Computed values

r2SCAN+rVV10 with HSE06 band edges predicts that P4/nmm BiOF(001) on F-43m CdS(100) has a valence offset (film less substrate) of -1.77 eV and a conduction offset (film less substrate) of 0.320 eV.
r2SCAN predicts that a-HfO2 with a BiTa overlayer (remark: a learned potential made the glass; this method failed a lab check: effective work function on HfO₂) has an effective work function of 4.23 eV.